Calculated properties

Task: estimate the r²SCAN result for an H atom (neighbours Zn at 1.71 Å (which has 3 O), In at 1.94 Å (5 O); nearest O at 2.67 and 2.74 Å) at interstitial H (charge -1; as H on metal; nearest metals Zn at 1.7 Å, In at 1.9 Å, Ga at 2.9 Å, In at 3.1 Å and Ga at 3.5 Å) in a-InGaZnO4 model prepared by cooling at 270 K/ps (remark: such values missed their lab check, which had only other elements; a learned potential made the glass; usually not the lowest form at this charge; includes a lasting rearrangement of the glass).
Answer: ²H quadrupolar coupling constant (C_Q) 0.049 MHz and EFG asymmetry parameter η 0.48